Computed values

We ran LDA on r2SCAN+rVV10 geometries on the 180° domain wall on (010) in polar orthorhombic (Pca21) ZrO2 (with the tetragonal pattern reversed and the polar layers shifted by half a cell, strained across the polar axis by -3% along a and 0% along b) (remark: not checked against measurements) and found that its wall energy is 269.4 mJ/m². When the 180° ferroelectric domain wall parallel to (110) in the polar orthorhombic (Pca2_1) phase of Hf0.5Zr0.5O2 (with the tetragonal pattern reversed and the polar layers in register, cations ordered in planes that alternate along c) is calculated with r2SCAN+rVV10 (remark: not checked against measurements), the wall energy is 163.5 mJ/m², the barrier for the whole wall to move one step (with oxygen crossing the cation plane) is 46.4 mJ/m², the field that removes the barrier for the whole wall to move at 0 K (with oxygen crossing the cation plane) is 5.4 MV/cm, the change in polarization across the wall (with oxygen crossing the cation plane) is 134.4 μC/cm² and the expansion across the wall is -7 pm. We ran r²SCAN on the 180° ferroelectric domain wall parallel to (010) in the polar orthorhombic (Pca2_1) phase of HfO2 (with the tetragonal pattern reversed and the polar layers in register, which is locally Pbca, at +1% biaxial strain across the polar axis) (remark: not checked against measurements) and found that its wall energy is -3.2 mJ/m², its barrier for the whole wall to move one step (with oxygen crossing the cation plane) is 257.1 mJ/m² and its change in polarization across the wall (with oxygen crossing the cation plane) is 141.5 μC/cm².